Simulation summary

amorphous HfO2 with 6.7 OH per nm², HfCl4 adsorbed on a full inhibitor layer of hexanethiol (bound by HexSH + OH* → C6H13S* + H2O; 4.2 per nm²), 1.19 nm² cell, gas at 10 Pa
functional: transition-state theory on rev-vdW-DF2//r²SCAN+rVV10
remark: not checked against measurements; one patch of a glass that a learned potential made; the adsorbed precursor has a lower state, perhaps behind a barrier; with estimated vibrations
log₁₀ of the equilibrium fractional surface coverage of the undissociated molecule at 250 °C, reactions excluded: -10.4

methylated amorphous SiO2 with 2.8 × 10¹⁴ Si-CH3/cm² and 1.4 × 10¹⁴ OH/cm² (SiOCH model), H2 adsorbed on a full inhibitor layer of (diethylamino)trimethylsilane (bound by SiMe3(NEt2) + H* → SiC3H9* + C4H11N; 0.7 per nm²), 1.45 nm² cell, gas at 10 Pa
functional: transition-state theory on HSE06-D3(BJ)//r²SCAN+rVV10
remark: r2SCAN+rVV10 missed its lab check on layers' densities and losses; one patch of a glass that a learned potential made; the slab may have a lower form
log₁₀ of the equilibrium fractional surface coverage of the undissociated molecule at 250 °C, reactions excluded: -7.5

amorphous Si3N4 with 4.3 NH2 and 4.3 NH per nm², HfCl4 adsorbed on a full inhibitor layer of 1,2-ethanedithiol (bound by ethanedithiol + NH2* → C2H5S2* + NH3; 3.4 per nm²), 1.16 nm² cell, gas at 10 Pa
functional: transition-state theory on optB88-vdW//r²SCAN+rVV10
remark: not checked against measurements; one patch of a glass that a learned potential made; the reference layer relaxed to a lower form; the slab has a lower form; with estimated vibrations
log₁₀ of the equilibrium fractional surface coverage of the undissociated molecule at 250 °C, reactions excluded: -2.0

bare TiN(100), bis(tert-butylimido)bis(dimethylamido)molybdenum adsorbed on a full inhibitor layer of acetylacetone (enol) (bound by Hacac → C5H7O2* + ½ H2; 3.4 per nm²), 1.78 nm² cell, gas at 10 Pa
functional: transition-state theory on rev-vdW-DF2//r²SCAN+rVV10
remark: not checked against measurements; its electronic state is in doubt; with estimated vibrations
log₁₀ of the equilibrium fractional surface coverage of the undissociated molecule at 250 °C, reactions excluded: -10.1